trigonal VHf3S4Te4 (space group P3m1) / LDA / DOS near EF (about ±0.4 eV): 0.427 states/eV per atom / DOS spin polarization near EF: 29.24 % / maximum site-projected spin moment: 1.366 μ_B
Hf2NiCu3AlGa (space group P3m1), +2.25% biaxial strain in the (0001) plane, other dimensions held / GGA-PBEsol / DOS near EF (about ±0.4 eV): 0.437 states/eV per atom / strain energy: 15.75 meV atom⁻¹ / mean in-plane stress σ∥ (positive = tensile): 7.440 GPa
trigonal zirconium niobium carbide (ZrNbC) (space group P-3m1), under 10 GPa / HSE / DOS near EF (about ±0.4 eV): 0.404 states/eV per atom
FePdSe4 (space group P-1) / r²SCAN / DOS near EF (about ±0.4 eV): 0.579 states/eV per atom / relative energy E_rel (reference: P21/c ordering): 3.625 meV atom⁻¹
trigonal ZrMo3S2Te6 (space group P3m1), in the TiMo3S2Te6 lattice / MS-PBEl / DOS near EF (about ±0.4 eV): 0.374 states/eV per atom
tetragonal Ni-Pd compound Ni7Pd9 (space group I4/mmm) / GGA-PBEsol (remark: doubtful) / DOS near EF (about ±0.4 eV): 1.500 states/eV per atom / DOS spin polarization near EF: -53.52 % / maximum site-projected spin moment: 0.837 μ_B
orthorhombic barium nickel silver oxide (Ba4NiAgO8) (space group Cmmm), -2% uniaxial strain parallel to [100] / GGA-PBEsol / DOS near EF (about ±0.4 eV): 0.746 states/eV per atom / DOS spin polarization near EF: -18.19 % / maximum site-projected spin moment: 0.275 μ_B / strain energy: 2.889 meV atom⁻¹ / uniaxial stress (tension positive): -2.927 GPa
monoclinic SiSbTe3 (space group Cm), Cm-ordered, unlike-pair fraction 33% / HSE / DOS near EF (about ±0.4 eV): 0.358 states/eV per atom
V6PdSn (space group P3) / HSE / DOS near EF (about ±0.4 eV): 0.737 states/eV per atom
monoclinic ordered Sn0.75Si0.75Ge0.5C (space group Cm), (001)-plane biaxial strain: -1.6% / LAK / DOS near EF (about ±0.4 eV): 0.112 states/eV per atom
orthorhombic Y4AsSb2Se (space group Imma), Imma-ordered, unlike-pair fraction 62% / HISS / DOS near EF (about ±0.4 eV): 0.213 states/eV per atom
triclinic InSbSe4 (space group P1) / rVV10 / DOS near EF (about ±0.4 eV): 0.386 states/eV per atom
WSn2S4Se2 (space group P-1), P-1 order / r2SCAN+rVV10 / DOS near EF (about ±0.4 eV): 0.176 states/eV per atom / relative energy E_rel (reference: C2/m ordering): -70.33 meV atom⁻¹
hexagonal niobium tungsten chromium nitride (NbW4CrN6) (space group P-6m2), alternating spin-up and spin-down (0001) planes / HSE / DOS near EF (about ±0.4 eV): 0.338 states/eV per atom / maximum site-projected spin moment: 3.744 μ_B
Ba3Cr2O8 (space group R-3m), +0.75% biaxial strain in the (10-10) plane / r²SCAN (remark: doubtful: the cell's symmetry or starting geometry may have kept it from a lower structure) / DOS near EF (about ±0.4 eV): 0.398 states/eV per atom / DOS spin polarization near EF: 100 % / maximum site-projected spin moment: 0.787 μ_B / strain energy: 0.731 meV atom⁻¹
monoclinic Nb-Co-Pt-Al compound Nb4CoPt3Al4 (space group Pm), -2.4% [010] uniaxial strain, lateral dimensions fixed / GGA-PBEsol / DOS near EF (about ±0.4 eV): 0.586 states/eV per atom / strain energy: 7.022 meV atom⁻¹ / uniaxial stress (tension positive): -6.015 GPa